{"formula": "interstitial C defect in the near-interface region of a SiO2/4H-SiC(1-100) stack", "case": "at a depth of 1.0 Å in amorphous SiO2 from interface 2, first shell of 1 C + 3 Si for defect charge +2 and 1 C + 2 Si for -2", "xc": "hybrid DFT (HSE06)", "remark": "one site in one model; a metastable level; its depth differs with its charge; this method missed its lab check; includes rebonding", "vertical level above valence band of 4H-SiC (charge +2 to +1) [eV]": 1.98, "relaxation energy after the vertical transition (charge +2 to +1) [eV]": 1.56, "mass-weighted displacement ΔQ between the charge states (+2/+1) [amu^½ Å]": 2.1}
{"formula": "Ge:Zn (Fd-3m, [Zn] = 6.8×10²⁰ cm⁻³, 1.56% of Ge sites)", "case": "ordered array of charge-neutral dopants, undoped r2SCAN cell parameters, dopant point group -43m", "xc": "DFT (r2SCAN)", "remark": "not checked against measurements", "mean nearest-neighbor distance of Zn [Å]": 2.405, "displacement of Zn from the lattice site [Å]": 0.00, "mean nearest-neighbor distance of the replaced atom in the undoped host [Å]": 2.458}
{"formula": "(B, La) co-doped layered hexagonal AlN with 8.33% B and 8.33% La on the cation sites, layers held flat", "case": "σ = 0, single SQS configuration, Al40B4La4N48", "xc": "r2SCAN+rVV10", "volume per cation site [Å³]": 21.06, "c/a ratio": 1.284}
{"formula": "surface reaction N2O* → N2* + O* on the (111) face of iridium at an initial methylcyclopentadienyl (MeCp) coverage of 1.9 nm⁻²", "case": "in-plane cell area 1.61 nm²", "xc": "RPBE//rev-vdW-DF2", "remark": "the reactant is unbound in this method, so this means little", "activation barrier from the adsorbed reactant [eV]": 0.05}
{"formula": "a-InGaZnO (In:Ga:Zn = 1:3:6)", "case": "O atom (bonded to 1 Ga and 3 Zn; 2.96 Å from the defect) at interstitial H (charge +1; as a hydroxyl; nearest metals Ga at 2.5 Å, Zn at 2.6 Å, In at 3.0 Å, Zn at 3.0 Å and Zn at 3.1 Å)", "xc": "LAK on r2SCAN geometries", "remark": "such values missed their lab check; a learned potential made the glass", "quadrupole coupling C_Q of ¹⁷O [MHz]": 1.13}
{"formula": "cubic Y2O3", "sg": "Ia-3", "case": "Hf on Y's site, charge 0, spin 1/2, on the Y site with 6 O at a mean 2.28 Å, about C1 symmetry, nucleus: Hf with 6 O at 2.06 to 2.14 Å, part of the defect, 3.5 Å from the atom with the most spin", "xc": "hybrid DFT (HSE06)", "remark": "hardly checked against measurements for such a metal; the isotropic part lacks core polarization", "principal ¹⁷⁷Hf hyperfine value (smallest in size) [MHz]": 16.3, "principal ¹⁷⁷Hf hyperfine value (middle in size) [MHz]": 16.4, "principal ¹⁷⁷Hf hyperfine value (largest in size) [MHz]": 17.0}
{"formula": "H/In0.5Ga0.5P(001)-2×2", "case": "band of the P-P stretch of PH2 bonded to P (one mode per cell) at the reacting site after the step PH3(g) + H* → PH2* + H2(g) (at a surface P atom; with one H on each dimer), in-plane cell area of 1.3 nm²", "xc": "r2SCAN+rVV10", "remark": "not checked against measurements; the product may have lower forms", "infrared intensity (per cell, field normal to the surface) [km/mol]": 0.1}
{"formula": "atomic F adsorbed as a layer on the Al-terminated (110) face of Al3Ti", "case": "fluorine coverage 5.7 nm⁻²", "xc": "rev-vdW-DF2", "remark": "this method missed its lab check on pure metals", "mean adsorption energy per F atom (F taken from gaseous HF minus ½ H2, negative if exothermic) [eV]": -1.60}
{"formula": "sinoite (disilicon dinitride oxide)", "case": "complex formed by a nitrogen-on-oxygen antisite defect and a nitrogen-on-oxygen antisite defect, charge -1, spin 1/2, about Cs symmetry, nucleus: Si with 1 O at 1.62 Å and 3 N at 1.72 Å, 4.17 Å from the atom with the most spin, mean of 2 alike", "xc": "DD-PBE0 on HSE06 geometries", "remark": "this charge is never the stable one; the isotropic part lacks core polarization", "isotropic ²⁹Si hyperfine coupling a [MHz]": -4.67, "axial ²⁹Si hyperfine coupling b (A∥ = a + 2b) [MHz]": -0.64}
{"formula": "reaction H2* → 2 H* on Al-terminated θ-CuAl2(001) precovered with 21.9 H per nm²", "case": "in-plane cell area 1.46 nm²", "xc": "r2SCAN+rVV10//rev-vdW-DF2", "remark": "the same calculation in rev-vdW-DF2 missed its lab check on clean surfaces' barriers; the surface itself rearranges; the layer rearranges into a higher form than its reference, and a lower one may exist", "reverse activation barrier from the separately adsorbed products [eV]": 0.83, "energy of the transition state relative to the gas-phase reactant [eV]": 1.08, "energy of the transition state less that on the clean surface, both relative to the gas [eV]": 0.57}
{"formula": "pristine (-111) facet of m-HfO2", "case": "N atom (in C6H4N3; bonded to C and N, and to Hf of the surface) of reacted benzotriazole (split into C6H4N3 (on Hf) and H (on O)), 0.76 nm⁻² coverage", "xc": "PBEsol ΔSCF on r2SCAN+rVV10 geometries", "remark": "its lab check passed, but had no case like this; other products may be lower", "core-level N 1s binding energy (from the vacuum level of the adsorbate-free surface, calibrated to one measured line) [eV]": 404.53}
{"formula": "amorphous InGaO_x (In/Ga = 1/5)", "case": "O atom (neighbours Ga at 1.85 Å (which has 4 O), Ga at 1.87 Å (5 O), Ga at 1.93 Å (5 O)), undefected host, quenched structure no. 3, broadening width 1 eV, energies corrected to reproduce the experimental peak in ZnO", "xc": "r2SCAN with half a core hole", "remark": "not checked against measurements; a learned potential made the glass", "peak cross-section of the O K-edge absorption (1st of 2 peaks) [Mb]": 0.83, "peak cross-section of the O K-edge absorption (2nd of 2 peaks) [Mb]": 1.37}
{"formula": "adsorbate-free GaAs(001) with the c(4×4)α structure", "case": "reaction GaCl3(g) → GaCl2* + Cl* (dissociative adsorption; GaCl2 goes to the As atom and Cl to the Ga atom) at the two atoms of one dimer (bare Ga and bare As), central member of a block of dimers, supercell area 1.28 nm²", "xc": "r2SCAN+rVV10", "Ga-As distance at the transition state (a bond that the reaction forms) [Å]": 2.84, "Cl-Ga distance at the transition state (a bond that the reaction forms) [Å]": 2.24, "Ga-Cl distance at the transition state (a bond that the reaction breaks) [Å]": 2.95, "lower bound on the transition state's imaginary frequency [cm-1]": 61}
{"formula": "hydroxylated α-Al2O3(0001), with 15.3 bridging OH per nm²", "case": "adsorbed product of the step O-AlMeCl* + O3 → O-AlCl(CH2-OOOH)* (earlier: AlMe2Cl monomer binds at O-H and loses Me as CH4), coverage 0.73 per nm²", "xc": "r2SCAN on r2SCAN+rVV10 geometries", "remark": "the product may have lower forms", "shift of the vacuum level by the adsorbate (relative to the adsorbate-free surface) [eV]": 1.30}
{"formula": "uncovered (111) face of rhodium", "case": "C atom (bonded to O and Co; one of 2 alike) of intact adsorbed dicobalt hexacarbonyl tert-butylacetylene, 1.01 nm⁻² coverage", "xc": "r2SCAN ΔSCF on r2SCAN+rVV10 geometries", "remark": "not checked against measurements; partly dissociated, with a bond stretched by over 18%; at best metastable, as a reacted form is lower", "core-level C 1s binding-energy shift (relative to C bonded to O and Co in gaseous CCTBA, a mean over 6 such atoms, after adding the adsorbate-free surface's work function) [eV]": -2.47, "initial-state part of the C 1s shift (relative to C bonded to O and Co in gaseous CCTBA, a mean over 6 such atoms, after adding the adsorbate-free surface's work function) [eV]": -0.16, "final-state (screening) part of the C 1s shift (relative to C bonded to O and Co in gaseous CCTBA, a mean over 6 such atoms, after adding the adsorbate-free surface's work function) [eV]": -2.31}
{"formula": "lithium tantalate (LiTaO3)", "sg": "R3c, no. 161", "case": "cleavage fracture on (01-12) planes, LiNbO3 structure, interlayer spacing of 1.03 Å at the cleavage plane before separation, one face Li-terminated and the other O-terminated", "xc": "PBEsol on rescaled r2SCAN geometries", "remark": "not checked against measurements; may depend on the slab's thickness", "relaxed work of separation (both faces together, in the 1×1 cell) [J/m²]": 2.08, "rigid work of separation (both faces together, unrelaxed) [J/m²]": 3.41}